First-principles data

Crystal	Symmetry	Case	Theory	Remark	Result
Li4TeSeO8	Amm2	-1.5% biaxial strain in the (001) plane	MACE-MPA-0+D3(BJ) (machine-learned potential)	-	energy relative to the unstrained cell 1.563 meV/atom; mean in-plane stress, positive in tension -1.521 GPa
BiRuO3	R3c, No. 161	-	PET-OMat-S (machine-learned potential)	without LO-TO splitting	highest zone-center phonon frequency 527 cm-1